First-principles data

Task: estimate the transition-state theory on r²SCAN+rVV10 result for the etch step (*O)2(*SiCl)SiCl + Cl2(g) → (*O)2SiCl2 + *SiCl2 (Cl2 breaking the Si-Si dimer bond; O inserted in two of its back bonds) on Si(100)-(2×1):Cl with one Cl per dimer atom (lateral cell size: 1.18 nm²) (remark: this method missed its lab check on barriers; a lower path may exist).
Answer: common logarithm of the rate in s⁻¹ per empty site for crossing the barrier from the gas at 1 Torr and 25 °C -8.3, common logarithm of the rate in s⁻¹ per empty site for crossing the barrier from the gas at 1 Torr and 250 °C -3.7, common logarithm of the rate in s⁻¹ per empty site for crossing the barrier from the gas at 1 Torr and 600 °C -1.1, log10(k/s⁻¹) for barrier crossing from the adsorbed state at 25 °C -1.2 and log10(k/s⁻¹) for barrier crossing from the adsorbed state at 250 °C 4.2

Q: What does transition-state theory on HSE06-D3(BJ)//r²SCAN+rVV10 give for the reaction SiH3CH3(g) → SiH2CH3* + H* (dissociative adsorption) at the two atoms of one dimer (bare Ge and bare Ge) on clean Ge(001)-2×1 at an in-plane strain of −1.5% (2.48 nm² simulation cell) (remark: r2SCAN+rVV10 missed its lab check on barriers)?
A: The lg(r/s⁻¹) per free surface site, gas → TS, 1 Torr, 300 °C is 0.6, the lg(r/s⁻¹) per free surface site, gas → TS, 1 Torr, 400 °C is 0.8, the lg(r/s⁻¹) per free surface site, gas → TS, 1 Torr, 500 °C is 1.0, the log10(k/s⁻¹) from the adsorbed state at 300 °C is 6.0, the log10(k/s⁻¹) from the adsorbed state at 400 °C is 6.9 and the log10(k/s⁻¹) from the adsorbed state at 500 °C is 7.6.

Q: What does transition-state theory on r²SCAN+rVV10 give for the reaction Sb(CH3)3(g) → Sb(CH3)2* + CH3* (dissociative adsorption; Sb(CH3)2 goes to the P atom and CH3 to the Ga atom) at the two atoms of one dimer (bare Ga and bare P) on clean mixed-dimer 2×4 reconstruction of GaP(001) (computational cell spanning 2.36 nm^2) (remark: this method missed its lab check on barriers)?
A: The log_10 r for barrier crossing from the gas phase (r in s⁻¹ per unoccupied site, p = 1 Torr, T = 400 °C) is -3.1, the log_10 r for barrier crossing from the gas phase (r in s⁻¹ per unoccupied site, p = 1 Torr, T = 550 °C) is -2.0, the log_10 r for barrier crossing from the gas phase (r in s⁻¹ per unoccupied site, p = 1 Torr, T = 700 °C) is -1.3, the log10(k/s⁻¹) from the adsorbed state at 400 °C is 0.8, the log10(k/s⁻¹) from the adsorbed state at 550 °C is 2.9 and the log10(k/s⁻¹) from the adsorbed state at 700 °C is 4.4.

Q: What does transition-state theory on r²SCAN+rVV10 give for the etch step (*O)2SiCl2 + Cl2(g) → (*O)SiCl3 + *OCl (Cl2 breaking the Si-O back bond; once the site has reacted with 1 HCl) on α-cristobalite SiO2(101) surface with 4.9 single silanols/nm² (lateral cell size: 1.63 nm²) (remark: this method missed its lab check on barriers; a lower path may exist)?
A: The common logarithm of the rate in s⁻¹ per empty site for crossing the barrier from the gas at 1 Torr and 25 °C is -40.9, the common logarithm of the rate in s⁻¹ per empty site for crossing the barrier from the gas at 1 Torr and 250 °C is -22.6, the common logarithm of the rate in s⁻¹ per empty site for crossing the barrier from the gas at 1 Torr and 600 °C is -12.8, the log10(k/s⁻¹) for barrier crossing from the adsorbed state at 25 °C is -36.8, the log10(k/s⁻¹) for barrier crossing from the adsorbed state at 250 °C is -16.1 and the log10(k/s⁻¹) for barrier crossing from the adsorbed state at 600 °C is -5.1.

Q: What does transition-state theory on rev-vdW-DF2//r²SCAN+rVV10 give for the reaction Cr(CO)6 → Cr(CO)5* + CO (neutral ligand's displacement) on β-Si3N4 (0001) surface with NH2 and NH densities of 6.0 and 6.0 nm⁻², respectively (1.50 nm² simulation cell) (remark: not checked against measurements)?
A: The lg(r/s⁻¹) per free surface site, gas → TS, 1 Torr, 100 °C is -15.7, the lg(r/s⁻¹) per free surface site, gas → TS, 1 Torr, 200 °C is -12.0, the lg(r/s⁻¹) per free surface site, gas → TS, 1 Torr, 300 °C is -9.6, the lg(r/s⁻¹) per free surface site, gas → TS, 1 Torr, 400 °C is -7.8, the log10(k/s⁻¹) from the adsorbed state at 100 °C is -7.9 and the log10(k/s⁻¹) from the adsorbed state at 200 °C is -3.5.

Task: estimate the transition-state theory on r²SCAN+rVV10 result for the reaction H2O(g) → OH* + H* (dissociative adsorption) at two atoms of one trimer (bare As and bare As) on clean InAs (111)B substrate with the (2×2) surface structure (1.92 nm² simulation cell) (remark: this method missed its lab check on barriers).
Answer: lg(r/s⁻¹) per free surface site, gas → TS, 1 Torr, 400 °C -6.4, lg(r/s⁻¹) per free surface site, gas → TS, 1 Torr, 550 °C -4.7, lg(r/s⁻¹) per free surface site, gas → TS, 1 Torr, 700 °C -3.5, log10(k/s⁻¹) from the adsorbed state at 400 °C 0.5, log10(k/s⁻¹) from the adsorbed state at 550 °C 2.4 and log10(k/s⁻¹) from the adsorbed state at 700 °C 3.7

Task: estimate the transition-state theory on rev-vdW-DF2//r²SCAN+rVV10 result for the reaction SiH4(g) → SiH3* + H* (dissociative adsorption) at the two atoms of one dimer (bare Si and bare Si) on 3C-SiC(001)-2x1, H-covered except at the site (1.52 nm² simulation cell) (remark: r2SCAN+rVV10 missed its lab check on barriers).
Answer: lg(r/s⁻¹) per free surface site, gas → TS, 1 Torr, 1100 °C 3.7, lg(r/s⁻¹) per free surface site, gas → TS, 1 Torr, 1350 °C 3.7, lg(r/s⁻¹) per free surface site, gas → TS, 1 Torr, 1600 °C 3.7 and log10(k/s⁻¹) from the adsorbed state at 1100 °C 11.9

Q: What does transition-state theory on r²SCAN+rVV10 give for the reaction NH2* + H2O → OH* + NH3 (surface group's replacement) on amorphous Si2N2O with 1.7 NH2, 3.4 OH and 3.4 NH per nm² (computational cell spanning 1.18 nm^2) (remark: not checked against measurements; its edge-sharing tetrahedra may be unusually reactive; one patch of a glass that a learned potential made)?
A: The log_10 r for barrier crossing from the gas phase (r in s⁻¹ per unoccupied site, p = 1 Torr, T = 200 °C) is -1.8, the log_10 r for barrier crossing from the gas phase (r in s⁻¹ per unoccupied site, p = 1 Torr, T = 300 °C) is -1.2, the log_10 r for barrier crossing from the gas phase (r in s⁻¹ per unoccupied site, p = 1 Torr, T = 400 °C) is -0.8, the log10(k/s⁻¹) from the adsorbed state at 100 °C is -2.7, the log10(k/s⁻¹) from the adsorbed state at 200 °C is 0.5 and the log10(k/s⁻¹) from the adsorbed state at 300 °C is 2.6.

Q: What does transition-state theory on r²SCAN+rVV10 give for the reaction H2O(g) + CH3* → OH* + CH4(g) (exchange with a surface group; the molecule's H atom bonds to the surface group's C atom, and the rest of the molecule stays on the surface) at a surface In atom on otherwise bare InN(11-20) (N-H at a neighbouring site, 1.40 nm² periodic surface cell) (remark: not checked against measurements)?
A: The lg(r/s⁻¹) per free surface site, gas → TS, 1 Torr, 400 °C is 3.2, the lg(r/s⁻¹) per free surface site, gas → TS, 1 Torr, 550 °C is 2.9, the lg(r/s⁻¹) per free surface site, gas → TS, 1 Torr, 700 °C is 2.7, the log10(k/s⁻¹) from the adsorbed state at 400 °C is 3.9, the log10(k/s⁻¹) from the adsorbed state at 550 °C is 5.5 and the log10(k/s⁻¹) from the adsorbed state at 700 °C is 6.5.

Task: estimate the transition-state theory on rev-vdW-DF2//r²SCAN+rVV10 result for the reaction H2 → H* + H* (dissociative adsorption) on bare cubic TaN(100), distorted (1.54 nm² simulation cell) (remark: r2SCAN+rVV10 missed its lab check on barriers; its electronic state is in doubt; other bonds change too; the ideal slab's distortion is peculiar to this cell).
Answer: lg(r/s⁻¹) per free surface site, gas → TS, 1 Torr, 100 °C -0.1, lg(r/s⁻¹) per free surface site, gas → TS, 1 Torr, 200 °C 0.7, lg(r/s⁻¹) per free surface site, gas → TS, 1 Torr, 300 °C 1.2 and lg(r/s⁻¹) per free surface site, gas → TS, 1 Torr, 400 °C 1.6

Task: estimate the transition-state theory on HSE06-D3(BJ)//r²SCAN+rVV10 result for the reaction As(CH3)3(g) → As(CH3)2* + CH3* (dissociative adsorption; As(CH3)2 goes to the Sb atom and CH3 to the Ga atom) at two bonded surface atoms (bare Ga and bare Sb) on clean GaSb (110) facet (1.58 nm² simulation cell) (remark: r2SCAN+rVV10 missed its lab check on barriers; a lower path may exist; one fragment hasn't reached its own site).
Answer: lg(r/s⁻¹) per free surface site, gas → TS, 1 Torr, 400 °C -8.3, lg(r/s⁻¹) per free surface site, gas → TS, 1 Torr, 550 °C -6.5, lg(r/s⁻¹) per free surface site, gas → TS, 1 Torr, 700 °C -5.3, log10(k/s⁻¹) from the adsorbed state at 400 °C -6.0, log10(k/s⁻¹) from the adsorbed state at 550 °C -2.6 and log10(k/s⁻¹) from the adsorbed state at 700 °C -0.2

Q: What does transition-state theory on RPBE//r²SCAN+rVV10 give for the reaction Ga(CH3)3(g) → Ga(CH3)2* + CH3* (dissociative adsorption; Ga(CH3)2 goes to the N atom and CH3 to the Ga atom) at two bonded surface atoms (bare Ga and bare N) on GaN (10-10) (clean, 1 Mg in nearest like top-layer site not bonded to reaction site) (1.32 nm² simulation cell) (remark: r2SCAN+rVV10 missed its lab check on barriers; a lower path may exist)?
A: The lg(r/s⁻¹) per free surface site, gas → TS, 1 Torr, 1100 °C is 0.5.

Q: What does transition-state theory on r²SCAN+rVV10 give for the reaction NH3(g) + CH3* → NH2* + CH4(g) (exchange with a surface group; the molecule's H atom bonds to the surface group's C atom, and the rest of the molecule stays on the surface) at a surface Ga atom on otherwise clean GaN(10-10) with one Al atom in the nearest like top site that isn't bonded to the site (N-H at a neighbouring site, 1.32 nm² periodic surface cell) (remark: not checked against measurements)?
A: The lg(r/s⁻¹) per free surface site, gas → TS, 1 Torr, 700 °C is 4.6, the lg(r/s⁻¹) per free surface site, gas → TS, 1 Torr, 900 °C is 4.2, the lg(r/s⁻¹) per free surface site, gas → TS, 1 Torr, 1100 °C is 4.0, the log10(k/s⁻¹) from the adsorbed state at 700 °C is 6.0, the log10(k/s⁻¹) from the adsorbed state at 900 °C is 7.3 and the log10(k/s⁻¹) from the adsorbed state at 1100 °C is 8.2.

Task: estimate the transition-state theory on rev-vdW-DF2//r²SCAN+rVV10 result for the reaction SiH4(g) → SiH3* + H* (dissociative adsorption) at two atoms of one trimer (bare As and bare As) on clean GaAs (111)B substrate with the (2×2) surface structure (1.66 nm² simulation cell) (remark: r2SCAN+rVV10 missed its lab check on barriers; a lower path may exist).
Answer: lg(r/s⁻¹) per free surface site, gas → TS, 1 Torr, 400 °C -9.4, lg(r/s⁻¹) per free surface site, gas → TS, 1 Torr, 550 °C -7.0, lg(r/s⁻¹) per free surface site, gas → TS, 1 Torr, 700 °C -5.3 and log10(k/s⁻¹) from the adsorbed state at 400 °C -2.2

Q: What does transition-state theory on HSE06-D3(BJ)//r²SCAN+rVV10 give for the reaction O-H* + Si2Cl6 → O-Si(SiCl3)Cl2* + HCl (first ligand exchange; SiCl3 = trichlorosilyl) on wurtzite ZnO(10-10) with a hydroxylated surface: terminal OH 3.0 nm⁻², bridging OH 3.0 nm⁻², H2O 3.0 nm⁻² (1.34 nm² simulation cell) (remark: r2SCAN+rVV10 missed its lab check on barriers; a barrierless path may exist; a lower path may exist)?
A: The lg(r/s⁻¹) per free surface site, gas → TS, 1 Torr, 200 °C is 2.9, the lg(r/s⁻¹) per free surface site, gas → TS, 1 Torr, 300 °C is 2.5 and the lg(r/s⁻¹) per free surface site, gas → TS, 1 Torr, 400 °C is 2.2.

Task: estimate the transition-state theory on RPBE//r²SCAN+rVV10 result for the reaction N-TiI3* + NH3 → N-TiI2(NH2)* + HI (co-reactant's ligand exchange; following N-H* + TiI4 → N-TiI3* + HI; the grafted Ti is bonded to one N and two NH of the surface) on TiN(111) where the next N layer is entirely NH (0.93 nm² simulation cell) (remark: r2SCAN+rVV10 missed its lab check on barriers; a higher saddle may lie on the way; the reference surface isn't in its lowest form).
Answer: lg(r/s⁻¹) per free surface site, gas → TS, 1 Torr, 100 °C -14.9, lg(r/s⁻¹) per free surface site, gas → TS, 1 Torr, 200 °C -11.2, lg(r/s⁻¹) per free surface site, gas → TS, 1 Torr, 300 °C -8.7, lg(r/s⁻¹) per free surface site, gas → TS, 1 Torr, 400 °C -7.0, log10(k/s⁻¹) from the adsorbed state at 100 °C -9.0 and log10(k/s⁻¹) from the adsorbed state at 200 °C -4.5